* monoclinic HfO₂, molybdenum on the hafnium site (Mo_Hf), net spin 2 μB at charge 0 and 3 μB at charge -1: HSE (remark: the host also self-traps holes; such energies were too low in their lab check) E_em for hole capture at q = -1 (vertical, if radiative) 2.66 eV, E_opt (vertical), hole photoionization to the valence band from charge 0 5.40 eV